First-principles data

r2SCAN predicts that a Ge–C defect pair (Ge_Si–C_O) in alpha-quartz SiO₂ (charge state -2) has a net Bader charge of one silicon atom located 0.9 Å from the centre of the defect of 3.15 e, a net Bader charge of one oxygen atom located 1.8 Å from the centre of the defect of -1.64 e, a net Bader charge of one oxygen atom located 2.1 Å from the centre of the defect of -1.63 e, a net Bader charge of one oxygen atom located 2.3 Å from the centre of the defect of -1.63 e, a net Bader charge of one silicon atom located 2.7 Å from the centre of the defect of 3.14 e and a net Bader charge of one oxygen atom located 2.8 Å from the centre of the defect of -1.50 e.

r2SCAN on r2SCAN+rVV10 geometries gives a surface Si atom (bonded to 3 Si, and to N of the adsorbate; 0.3 Å below the adsorbate-free surface's top heavy atom; one of 2 alike) beside reacted N2H4 (split into 2 × NH2 (on Si)) on bare Si(100), with buckled dimers (p(2×2)) (coverage 0.85 per nm²) (remark: other products may be lower) a ground-state Bader charge of Si of 0.95 e, a QTAIM charge of Si in the presence of the core hole, including the hole's charge of -0.31 e and a spread of the Si 2p3/2 initial-state shifts across like atoms (highest minus lowest) of 0.18 eV.